Compound & Space group & System & Method & Remark & Result \\
\hline
Ti4MoCo5 & P4/mmm & - & GGA-PBEsol & - & DOS within ~0.2 eV of EF 1.069 states/eV per atom; spin polarization around the Fermi energy 7.45 %; largest local magnetic moment (spin contribution) 0.403 μ_B \\
Zn₃Ge₅ & R3̄m & - & HSE & doubtful & DOS within ~0.2 eV of EF 0.381 states/eV per atom \\
VAg3Cu2 & P4/mmm & - & GGA-PBEsol & not the ground state; doubtful & DOS within ~0.2 eV of EF 0.647 states/eV per atom; arithmetic mean of the Voigt and Reuss shear moduli 51.30 GPa; VRH Young's modulus 138.0 GPa; second-order elastic constant C11 251.0 GPa; second-order elastic constant C12 83.59 GPa; second-order elastic constant C13 121.3 GPa \\
NbTiMo₂ & F4̄3m & lattice fixed to that of NbWMo₂ & HSE & - & DOS within ~0.2 eV of EF 0.918 states/eV per atom; mean magnitude of the group velocity on the Fermi surface 6.194 10⁵ m/s \\
ZrCo2P2 & P-3m1 & +3% uniaxial strain along [11-20], other dimensions held & HSE & - & DOS within ~0.2 eV of EF 0.437 states/eV per atom; energy relative to the unstrained structure 11.35 meV per atom; tension-positive uniaxial stress 8.777 GPa \\
Zn4Cu & I4/mmm & - & WC & - & DOS within ~0.2 eV of EF 0.270 states/eV per atom \\
ZrPtPdZn & I4̄m2 & - & HISS & - & DOS within ~0.2 eV of EF 0.168 states/eV per atom; mean magnitude of the group velocity on the Fermi surface 3.429 10⁵ m/s \\
Zr₄CN₃ & R3̄m & - & DFT-LDA & - & DOS within ~0.2 eV of EF 0.305 states/eV per atom \\